First-principles data

Formula  Space group  Theory  Remark  Magnetization M [μ_B/atom]
F₁₂MoTe  P2₁/m  r2SCAN+rVV10  -  0.00
InPd  P6/mmm  r²SCAN  -  0.00
ThP2O7  P212121  r²SCAN  -  0.00
CaCs₄Na₃SbTe₃  P2₁/m  r2SCAN+rVV10  -  0.00
Au  P4₁32  r2SCAN+rVV10  -  0.00
Zr6SiSb2  Immm  r²SCAN  -  0.00
Na3CuSc2In2S8  P2/m  r2SCAN+rVV10  -  0.00
ZnBeS2  R3m  r2SCANh  -  0.00
LiIr2Sn2Ge2  Cmce  r²SCAN  -  0.00
Zr2TaC2N  P-3m1  r²SCAN  -  0.00
CoHf₂Ni₄Sc₂Sn₅Zr  C2  r²SCAN  the magnetic order is undecided  0.13
BaGeRu₂Sc₄  Cmcm  r2SCAN+rVV10  -  0.00
HTe₄V₅  I4/m  PBEsol  -  0.00
BaO₃Sr₂  Immm  r²SCAN  -  0.00
Ge5NbOF15  P1  r2SCAN+rVV10  -  0.00
Nb3GaSi5  Cmcm  r²SCAN  -  0.00
Hg₄S₄SrTe  C2  r2SCAN+rVV10  -  0.00
Ni₂₃Y₆  Fm3̄m  r²SCAN  -  0.23
NaNi2AlO6  Cmcm  r2SCAN+U+rVV10  -  0.00
BaTiSiO5  C2/c  HSE06  -  0.00
NiO₂Pt  R3̄m  r²SCAN  -  0.26
Ti4Au4N3  P-6m2  r²SCAN  -  0.00
GeSY  P4/nmm  r2SCAN+rVV10  -  0.00
LaAs2P3  P21/m  r²SCAN  -  0.00